Computed values

Within CCSD(T)//ωB97X-D3(BJ), the gas-phase dissociative ionization e⁻ + TaO2H → Ta(O)H⁺ + O + 2 e⁻ (remark: not checked against measurements; a ground state's spin is unsure) is found to have a reaction threshold energy from thermochemistry at 0 K of 14.96 eV.
the process e⁻ + Ni(PF₃) → Ni⁻ + PF₃ (DEA, gas phase) was studied in CCSD(T)//ωB97X-D3(BJ) (remark: not checked against measurements; some of this molecule's thresholds have a large triples correction), where its reaction threshold energy from thermochemistry at 0 K equals 0.61 eV.
SH⁻ formation via the gas-phase ion-pair process Te(SH) + e → SH⁻ + Te⁺ + e was studied in r²SCAN-D4//ωB97X-D3(BJ) (remark: not checked against measurements), where its reaction threshold energy from thermochemistry at 0 K equals 9.18 eV.
Within ωB97M-V//ωB97X-D3(BJ), the gas-phase dissociative ionization e⁻ + AsH(tBu) → As(tBu)⁺ (rearranged) + H + 2 e⁻ (remark: not checked against measurements) is found to have a reaction threshold energy from thermochemistry at 0 K of 10.66 eV.
Within PBE0-D3(BJ)//ωB97X-D3(BJ), the electron-induced ion-pair dissociation of gaseous AlF₃(C₂H₄) into C₂H₄⁺ and AlF₃⁻ (remark: not checked against measurements) is found to have a reaction threshold energy from thermochemistry at 0 K of 9.88 eV.
Within ωB97M-V//ωB97X-D3(BJ), the gas-phase dissociative ionization e⁻ + FeCp(SiH3)(CO)2 → Fe(SiH3)(CO)2 + Cp⁺ + 2 e⁻ (remark: not checked against measurements; the double hybrid and the other functionals disagree; a ground state's spin is unsure) is found to have a reaction threshold energy from thermochemistry at 0 K of 12.50 eV.
Within PBE0-D3(BJ)//ωB97X-D3(BJ), the gas-phase dissociative ionization e⁻ + iPr → C3H6 + H⁺ + 2 e⁻ (parent molecule: isopropyl radical) (remark: not checked against measurements) is found to have a reaction threshold energy from thermochemistry at 0 K of 15.30 eV.
the gas-phase ion-pair formation e⁻ + SiH2(NMe3) → SiH2⁻ + NMe3⁺ + e⁻ was studied in r²SCAN-D4//ωB97X-D3(BJ) (remark: not checked against measurements), where its reaction threshold energy from thermochemistry at 0 K equals 7.58 eV.
Within ωB97M-V//ωB97X-D3(BJ), the gas-phase dissociative ionization e⁻ + TiEtCl3 → TiEtCl2⁺ + Cl + 2 e⁻ (remark: not checked against measurements) is found to have a reaction threshold energy from thermochemistry at 0 K of 11.80 eV.
Within PBE0-D3(BJ)//ωB97X-D3(BJ), the gas-phase dissociative electron attachment e⁻ + Al(vinyl)Cl2 → Al(vinyl)Cl⁻ + Cl (remark: not checked against measurements) is found to have a reaction threshold energy from thermochemistry at 0 K of 3.43 eV.
Within CCSD(T)//ωB97X-D3(BJ), the gas-phase dissociative ionization e⁻ + HfMeCl2 → HfMeCl + Cl⁺ + 2 e⁻ (remark: not checked against measurements; spin-contaminated) is found to have a reaction threshold energy from thermochemistry at 0 K of 18.10 eV.
the dissociative attachment process e + LuCl₃ → Cl + LuCl₂⁻ in the gas phase was studied in ωB97M-V//ωB97X-D3(BJ) (remark: not checked against measurements), where its reaction threshold energy from thermochemistry at 0 K equals 3.39 eV.
the dissociative attachment process e + SiBr₂I₂ → I + SiBr₂I⁻ in the gas phase was studied in PBE0-D3(BJ)//ωB97X-D3(BJ) (remark: not checked against measurements), where its reaction threshold energy from thermochemistry at 0 K equals -0.17 eV.
the dissociative attachment process e + HONO → O + N(OH)⁻ in the gas phase (parent molecule: nitrous acid) was studied in r²SCAN-D4//ωB97X-D3(BJ) (remark: not checked against measurements), where its reaction threshold energy from thermochemistry at 0 K equals 5.68 eV.
Within B2GP-PLYP-D3(BJ)//ωB97X-D3(BJ), the EI fragmentation TiCl₂(NH₃) + e⁻ → [NH₃]⁺ + TiCl₂ + 2e⁻ (gas phase) (remark: not checked against measurements) is found to have a reaction threshold energy from thermochemistry at 0 K of 11.29 eV.
the gas-phase dissociative ionization e⁻ + InH3(SMe2) → InH2(SMe2) + H⁺ + 2 e⁻ was studied in CCSD(T)//ωB97X-D3(BJ) (remark: not checked against measurements), where its reaction threshold energy from thermochemistry at 0 K equals 16.73 eV.
Within CCSD(T)//ωB97X-D3(BJ), the gas-phase dissociative ionization e⁻ + Se(iPr)Cl → SeCl + iPr⁺ + 2 e⁻ (remark: not checked against measurements) is found to have a reaction threshold energy from thermochemistry at 0 K of 10.01 eV.
the gas-phase ion-pair formation e⁻ + SiCl2(OtBu) → SiCl2⁻ + OtBu⁺ (rearranged) + e⁻ was studied in r²SCAN-D4//ωB97X-D3(BJ) (remark: not checked against measurements), where its reaction threshold energy from thermochemistry at 0 K equals 7.81 eV.
the gas-phase ion-pair formation e⁻ + 2-C4F8 → CF3CFCF⁺ (rearranged) + CF3⁻ + e⁻ (parent molecule: (E)-octafluoro-2-butene) was studied in B2GP-PLYP-D3(BJ)//ωB97X-D3(BJ) (remark: not checked against measurements), where its reaction threshold energy from thermochemistry at 0 K equals 10.06 eV.
Within CCSD(T)//ωB97X-D3(BJ), the gas-phase dissociative electron attachment e⁻ + SiH(OMe)3 → SiH(OMe)2⁻ + OCH3 (remark: not checked against measurements) is found to have a reaction threshold energy from thermochemistry at 0 K of 4.01 eV.
Within CCSD(T)//ωB97X-D3(BJ), the reaction GaO(OH)(g) + e⁻ → GaO(g) + OH⁻(g) (remark: not checked against measurements) is found to have a reaction threshold energy from thermochemistry at 0 K of 2.07 eV.
the gas-phase dissociative ionization e⁻ + AlMeEt → AlMe⁺ + C2H5 + 2 e⁻ was studied in CCSD(T)//ωB97X-D3(BJ) (remark: not checked against measurements), where its reaction threshold energy from thermochemistry at 0 K equals 9.44 eV.
the gas-phase dissociative electron attachment e⁻ + MnMe(CO)4 → Mn(CO)4 + CH3⁻ was studied in PBE0-D3(BJ)//ωB97X-D3(BJ) (remark: not checked against measurements; a ground state's spin is unsure), where its reaction threshold energy from thermochemistry at 0 K equals 2.12 eV.
Within PBE0-D3(BJ)//ωB97X-D3(BJ), the gas-phase ion-pair formation e⁻ + SiH3Ph → SiH2Ph⁺ + H⁻ + e⁻ (remark: not checked against measurements) is found to have a reaction threshold energy from thermochemistry at 0 K of 9.87 eV.
the gas-phase dissociative ionization e⁻ + SiF3(OEt) → SiF2(OEt) + F⁺ + 2 e⁻ was studied in r²SCAN-D4//ωB97X-D3(BJ) (remark: not checked against measurements), where its reaction threshold energy from thermochemistry at 0 K equals 24.39 eV.
Within B2GP-PLYP-D3(BJ)//ωB97X-D3(BJ), the loss of Br⁻ from ReBr₂ on gas-phase electron attachment to leave neutral ReBr (remark: not checked against measurements; a ground state's spin is unsure) is found to have a reaction threshold energy from thermochemistry at 0 K of 0.93 eV.
Within CCSD(T)//ωB97X-D3(BJ), electron ionization of gaseous PbH with loss of a neutral hydrogen atom to leave Pb⁺ + 2e⁻ (remark: not checked against measurements) is found to have a reaction threshold energy from thermochemistry at 0 K of 8.92 eV.
Within PBE0-D3(BJ)//ωB97X-D3(BJ), the gas-phase dissociative electron attachment e⁻ + SnMe3(vinyl) → SnMe3⁻ + C2H3 (remark: not checked against measurements) is found to have a reaction threshold energy from thermochemistry at 0 K of 1.72 eV.
Within r²SCAN-D4//ωB97X-D3(BJ), the gas-phase dissociative electron attachment e⁻ + GeCl3(OSiMe3) → GeCl2(OSiMe3) + Cl⁻ (remark: not checked against measurements) is found to have a reaction threshold energy from thermochemistry at 0 K of 0.24 eV.
Within B2GP-PLYP-D3(BJ)//ωB97X-D3(BJ), the gas-phase dissociative ionization e⁻ + GaOCl → GaCl⁺ + O + 2 e⁻ (remark: not checked against measurements) is found to have a reaction threshold energy from thermochemistry at 0 K of 12.98 eV.
the gas-phase dissociative electron attachment e⁻ + AlMe2Ph → AlMe2 + Ph⁻ was studied in ωB97M-V//ωB97X-D3(BJ) (remark: not checked against measurements), where its reaction threshold energy from thermochemistry at 0 K equals 3.00 eV.
the gas-phase dissociative electron attachment e⁻ + SrH2 → SrH⁻ + H was studied in PBE0-D3(BJ)//ωB97X-D3(BJ) (remark: not checked against measurements), where its reaction threshold energy from thermochemistry at 0 K equals 1.46 eV.